- SiF2CH3(a) → CH3(a) + SiF2(a) on the ruthenium (0001) surface: rev-vdW-DF2 d(C–Si) at the transition state for the bond being cleaved 2.17 Å, transition-state imaginary-mode wavenumber with immobile slab atoms, sign dropped 101 cm-1, net atomic Bader charges summed over the adsorbate in the transition state 0.00 e, ZPVE correction to the forward barrier height -0.03 eV